Computed values

orthorhombic Sm(SeO<sub>3</sub>)Cl (space group Pnma) was studied in r²SCAN+rVV10 (remark: 4f moments left out), where its magnetization M equals 0.0 μ_B/atom.
tetragonal BaPa<sub>2</sub>O<sub>6</sub> (space group I4/mmm) was studied in r²SCAN, where its static ε<sub>r</sub> equals 28.
Within r²SCAN, tetragonal Na<sub>2</sub>LiBN<sub>2</sub> (space group P4<sub>2</sub>/mnm) is found to have a magnetization M of 0.0 μ_B/atom.
hexagonal EuNiPt (space group P6<sub>3</sub>/mmc) was studied in PBE, where its magnetization M equals 2.3 μ_B/atom.
Within HSE06, LiNiF4 (space group P-421m) is found to have a magnetization M of 0.2 μ_B/atom.
rhombohedral Co<sub>2</sub>Cr<sub>3</sub>O<sub>8</sub> (space group R-3m) was studied in r²SCAN, where its volume equals 10 Å³/atom.
Within r²SCAN, tetragonal LiTiO<sub>2</sub> (space group I4<sub>1</sub>/amd) is found to have an enthalpy of formation of -2.9 eV per atom.
Within HSE06, orthorhombic BrF<sub>3</sub> (space group Cmc2<sub>1</sub>) is found to have a theoretical energy band gap of 4.1 eV.
Within r²SCAN, hexagonal CaLaNi<sub>4</sub>Zn<sub>6</sub> (space group P6/mmm) (spin-paired calculation) is found to have an enthalpy of formation of -0.3 eV per atom.
orthorhombic LiFeO(SO<sub>4</sub>) (space group Pnma) was studied in r²SCAN+U, where its magnetization M equals 0.0 μ_B/atom.
Within r²SCAN, triclinic NaMoO<sub>2</sub> (space group P-1) is found to have an optical dielectric constant calculated with r2SCAN of 8.00.
CaMnAsF (space group P4/nmm) was studied in r²SCAN, where its maximum magnetic moment on an individual atom equals 3.83 μ_B and its saturation magnetisation μ_0M_s equals 0.00 T.
Within r²SCAN, orthorhombic TaBN (space group Cmcm) is found to have a theoretical energy band gap of 0.0 eV.
Within HSE06, trigonal BaWON<sub>2</sub> (space group P3m1) is found to have a theoretical energy band gap of 0.6 eV.
Within PBEsol, YCo4B4 (space group P42/nmc) is found to have a volume of 9 Å³/atom.
Within r²SCAN+D3, rhombohedral Hg<sub>4</sub>BrCl (space group R3m) is found to have a magnetization M of 0.0 μ_B/atom.